- cerium-doped Hf$_{0.5}$Zr$_{0.5}$O$_2$, orthorhombic, space group Pbcn (No. 60), 6.25% cation-site doping, in-plane lattice fixed to the polar phase's (001) plane at 0% biaxial strain, most stable orientation of this phase, one Hf$_{15}$Zr$_{15}$Ce$_2$O$_{64}$ special quasirandom structure: r2SCAN+rVV10 CN_eff(O) 2.9, mean bond length around O 2.106 Å
- polar Pca2₁ phase of Hf$_{0.5}$Zr$_{0.5}$O$_2$ with 6.25 cat.% Gd and compensating vacancies on 1.56% of O sites, (111) thin film under +1% biaxial strain, one quasirandom Hf$_{15}$Zr$_{15}$Gd$_2$O$_{63}$ supercell: r2SCAN+rVV10 CN_eff(O) 3.4, mean bond length around O 2.147 Å